| Crystal | Space group | Case | Functional | Remark | Result |
|---|---|---|---|---|---|
| SnGeSe2 | Pmc21 | +1.5% biaxial strain in the (001) plane | LDA | - | hole mass (harmonic mean over directions) 0.416 m_e |
| K2As4S7 | C2/c | - | r²SCAN | - | hole mass (harmonic mean over directions) 1.572 m_e |
| HfZrO4 | P21 | -2.4% biaxial strain in the (001) plane | GGA-PBEsol | doubtful | hole mass (harmonic mean over directions) 3.528 m_e |
| Ag2InScO4 | P-3m1 | - | GGA-PBEsol | doubtful | hole mass (harmonic mean over directions) 0.699 m_e |
| ordered MoS0.75Se1.25 | Pm | under uniaxial strain of -1% in the [100] direction | GFN1-xTB (tight binding) | doubtful: it relaxed to a cell whose proportions differ from the given one's by over 8% | hole mass (harmonic mean over directions) 1.199 m_e; energy relative to the unstrained cell 0.773 meV/atom; uniaxial stress, positive in tension -1.294 GPa |
| cubic GeTiO3 | - | - | GGA-PBE | doubtful | hole mass (harmonic mean over directions) 1.489 m_e |
| silicon dioxide | Ima2 | biaxial ε∥ = +2.25%, (100) plane | r²SCAN | doubtful | hole mass (harmonic mean over directions) 3.651 m_e |
| Zr2Sn3O10 | Cmmm | - | AM05 | - | hole mass (harmonic mean over directions) 1.819 m_e |
| ScSbSeTe2 | - | 2D form | GGA-PBEsol | - | hole mass (harmonic mean over directions) 0.377 m_e |
| Ba3ZrTi2O9 | P4mm | - | GGA-PBEsol | doubtful | hole mass (harmonic mean over directions) 1.206 m_e |
| CuPt-ordered In0.5Ga0.5P | - | biaxial ε∥ = -0.75%, (0001) plane | GGA-PBEsol | - | hole mass (harmonic mean over directions) 0.134 m_e |
| ordered In0.75Ga0.25Se0.75S0.25 | P3m1 | biaxial ε∥ = -1%, (0001) plane | PBE+D3(BJ) | - | hole mass (harmonic mean over directions) 0.202 m_e; energy relative to the unstrained cell 1.549 meV/atom; mean in-plane stress, positive in tension -0.889 GPa |